Within optB86b-vdW, trigonal Co2 Ge2 Pt3 Ru2 Si2 in P3m1, trigonal is found to have a DOS within ~0.4 eV of EF of 0.767 states/eV per atom, a spin polarization around the Fermi energy of -24.84 % and a highest spin moment of any atom of 1.329 Bohr magnetons.
Within DFT (PBE), iodine at the tellurium position in rhombohedral ordered HgS0.5Te0.5 in R3m, rhombohedral (1 in 7) is found to have a DOS within ~0.4 eV of EF of 0.095 states/eV per atom.
Within SCAN, gallium at the aluminum position in MoAlB MAB phase (25% Ga) is found to have a DOS within ~0.4 eV of EF of 0.204 states/eV per atom.
trigonal ordered GaP0.5Sb0.5 in P3m1, trigonal was studied in BLYP, where its DOS within ~0.4 eV of EF equals 0.061 states/eV per atom.
Within DFT (PBE), neutral antisite tin on the silicon sublattice in tetragonal C1 Ge1 Si1 Sn1 in P-4m2, tetragonal (32-atom cell) (remark: doubtful) is found to have a DOS within ~0.4 eV of EF of 0.204 states/eV per atom.
rhombohedral CoNi3Pd4 intermetallic in R-3m, rhombohedral was studied in DFT (PBEsol), where its DOS within ~0.4 eV of EF equals 1.407 states/eV per atom, its spin polarization around the Fermi energy equals -64.86 %, its highest spin moment of any atom equals 1.976 Bohr magnetons and its mixing energy relative to CoPd and NiPd in the R-3m structure equals 3.070 meV/atom.
Zr2CS MAX phase in P63/mmc, hexagonal was studied in DFT (PBEsol), where its DOS within ~0.4 eV of EF equals 0.199 states/eV per atom.
Within MS2, a neutral tantalum-site vacancy in tetragonal ordered Ta0.5Nb0.5Ru3 in P4/mmm, tetragonal (32-atom cell) is found to have a DOS within ~0.4 eV of EF of 1.146 states/eV per atom.
hexagonal LaPt5 intermetallic in P6/mmm, hexagonal was studied in optB88-vdW, where its DOS within ~0.4 eV of EF equals 0.704 states/eV per atom.
Within WC, a neutral Cu vacancy in SrCuSb in P63/mmc (24-atom cell) is found to have a DOS within ~0.4 eV of EF of 0.141 states/eV per atom.
C14 HfAl2 in P63/mmc was studied in DFT (PBEsol), where its DOS within ~0.4 eV of EF equals 0.354 states/eV per atom.
Tin at the antimony position in orthorhombic lithium ruthenium antimonide Li2RuSb2 in Cmcm, orthorhombic (12.5% Sn) was studied in DFT (PBEsol), where its DOS within ~0.4 eV of EF equals 0.508 states/eV per atom.
Within GFN1-xTB (tight binding), aluminum at the silicon position in cubic C1 Ge3 Si4 in P-43m, cubic (6.25% Al) is found to have a DOS within ~0.4 eV of EF of 0.269 states/eV per atom.
Zr4As5P3 in Pm was studied in DFT (PBE), where its DOS within ~0.4 eV of EF equals 0.179 states/eV per atom.
Within DFT (PBE), a neutral tungsten-site vacancy (site 3 of 3) in trigonal Nb1 S4 Se4 W3 in P3m1, trigonal (36-atom cell) is found to have a DOS within ~0.4 eV of EF of 0.401 states/eV per atom.
Tin at the titanium position in orthorhombic Br1 P1 Ti1 in Pmmn, orthorhombic (1 in 8) was studied in vdW-DF-cx (remark: doubtful: the average over energy may be far from the value at the Fermi level itself, and can even change the other way), where its DOS within ~0.4 eV of EF equals 0.303 states/eV per atom.
Within DFT (PBE), a neutral Ir vacancy in WIrO6 in P4/mmm (32-atom cell) is found to have a DOS within ~0.4 eV of EF of 0.632 states/eV per atom.
Within RPBE, Si substituting for Al in MoCrAl in I4mm (20% Si) is found to have a DOS within ~0.4 eV of EF of 0.788 states/eV per atom.
Within DFT (PBEsol), orthorhombic thorium manganese selenide ThMnSe3 in Cmcm, orthorhombic (remark: not the ground state) is found to have a DOS within ~0.4 eV of EF of 0.246 states/eV per atom, a spin polarization around the Fermi energy of 31.86 % and a highest spin moment of any atom of 4.013 Bohr magnetons.
Within DFT (PBEsol), Sn substituting for Si (site 3 of 6) in Si6CGe5 in Cm (1 in 18) is found to have a DOS within ~0.4 eV of EF of 0.102 states/eV per atom.
A neutral tin-site vacancy in Hf2CSn MAX phase (32-atom cell) was studied in DFT (PBE), where its DOS within ~0.4 eV of EF equals 0.385 states/eV per atom.
PbSiGe2 in R3m was studied in DFT (PBE), where its DOS within ~0.4 eV of EF equals 0.157 states/eV per atom.
Within DFT (LDA), Pt in Fm-3m (remark: doubtful) is found to have a DOS within ~0.4 eV of EF of 1.459 states/eV per atom.
Within LDA (VWN), tetragonal Na2 O1 Se1 in P4/mmm, tetragonal (remark: doubtful: the average over energy may be far from the value at the Fermi level itself, and can even change the other way) is found to have a DOS within ~0.4 eV of EF of 0.541 states/eV per atom.
Within DFT (PBEsol), A15 Mo3Al is found to have a DOS within ~0.4 eV of EF of 0.427 states/eV per atom.
Within DFT (r2SCAN), a neutral boron interstitial in hexagonal MgIn5 intermetallic in P-62m, hexagonal (36-atom cell) is found to have a DOS within ~0.4 eV of EF of 0.440 states/eV per atom.
BiSb3Te6 in Cm was studied in SCAN (remark: doubtful: the average over energy may be far from the value at the Fermi level itself, and can even change the other way), where its DOS within ~0.4 eV of EF equals 0.084 states/eV per atom.
Within DFT (PBEsol), hafnium at the titanium position in monoclinic TiAl3 intermetallic in C2/m, monoclinic (1 in 6) is found to have a DOS within ~0.4 eV of EF of 0.576 states/eV per atom.
A neutral O vacancy in Zr4Pd2O in Fd-3m (28-atom cell) was studied in DFT (PBEsol), where its DOS within ~0.4 eV of EF equals 1.044 states/eV per atom.
Within DFT (r2SCAN), rhombohedral titanium iron oxide TiFeO3 in R32, rhombohedral is found to have a DOS within ~0.4 eV of EF of 0.353 states/eV per atom, a spin polarization around the Fermi energy of -98.31 % and a highest spin moment of any atom of 3.741 Bohr magnetons. In the lab, TiFeO3 (ilmenite, R-3) shows an ordered moment of 4 μB (for Fe).
A neutral carbon-site vacancy (site 4 of 4) in monoclinic ordered Sn2.5Ge0.5C2 in Cm, monoclinic (30-atom cell) was studied in DFT (LDA), where its DOS within ~0.4 eV of EF equals 0.224 states/eV per atom.
tetragonal Ga2 Ge1 Li2 Si1 in P-4m2, tetragonal was studied in DFT (LDA), where its DOS within ~0.4 eV of EF equals 0.060 states/eV per atom.